Substitutional Sb on the Mo site in 2H-molybdenum diselenide in P63/mmc, #194 was studied in DD-RSH-CAM, where its distance from the Sb atom to its nearest neighbour, Se (charge +1) equals 2.64 Å, its displacement of the Sb atom from the lattice site (charge +1) equals 0.06 Å, its distance from the Sb atom to its nearest neighbour, Se (charge 0) equals 2.61 Å, its displacement of the Sb atom from the lattice site (charge 0) equals 0.18 Å, its distance from the Sb atom to its nearest neighbour, Se (charge -1) equals 2.61 Å and its displacement of the Sb atom from the lattice site (charge -1) equals 0.23 Å.